Computed values

GaAs (gallium monoarsenide) by revPBE+D3 → low-frequency dielectric constant 15 [expt.: static permittivity 12.5 (cubic, -43m, unclamped)]
orthorhombic CuSO₄ (cupric sulfate) in Pnma, #62 by HSEsol → low-frequency dielectric constant 7 [expt.: static permittivity 10.3 (298 K)]